Simulation summary

formula & symmetry & theory & ΔE_f [eV/atom] \\
\hline
Pt12PdAu2 & C2/m, #12 & PBE & 0.01 \\
HfMn3Fe3SiGe5 & P2, #3 & PET-OMat-S (machine-learned potential) & -0.29 \\